Simulation summary

Formula & System & Functional & Remark & net unpaired spin on all carbon atoms combined [electrons] & net unpaired spin on all fluorine atoms combined [electrons] & net unpaired spin on all sulfur atoms combined [electrons] & net unpaired spin on all silicon atoms combined [electrons] \\
\hline
4H-silicon carbide & S–F complex (S$_{\mathrm{C}}$–F$_{\mathrm{i}}$), 4H phase, S = 1/2 center at the C h site, net charge 0 e, local symmetry close to Cs & DD-PBE0 on HSE06 geometries & probably depends on the cell's size; a mean over unlike nuclei or directions & 0.26 & 0.00 & 0.02 & 0.71 \\